Simulation summary

With r2SCAN with HSE06 band edges, we obtain for Cu_Sn in stannite Cu2HgSnS4 (in the growth environment that most promotes this defect) (remark: further charges may be stable) a formation energy with Fermi level in mid gap of 1.20 eV.